DFT results

compound  system  method  remark  initial-state chemical shift of the Zn 1s binding energy from its mean in the defect-free film [eV]  Zn 1s BE shift (initial state only, same atom, defective minus pristine) [eV]
amorphous InGaZnO₄ with a low mass density of 5.53 g cm⁻³  Zn atom (bonded to 4 O; 3.71 Å from the defect) at interstitial H (charge +1; as a hydroxyl; nearest metals Ga at 2.4 Å, Ga at 2.6 Å, Zn at 2.6 Å, Zn at 2.9 Å and Ga at 3.0 Å)  r2SCAN meta-GGA  not checked against measurements; a learned potential made the glass; without the cell's charged background, about 0.2 eV higher per unit of positive charge; with the core hole its sign may differ  0.65  0.24